Crystal & Space group & Functional & Theoretical band gap [eV] \\
\hline
ZrVN$_2$ & P$\bar{6}$ & optB86b-vdW & 0.0 \\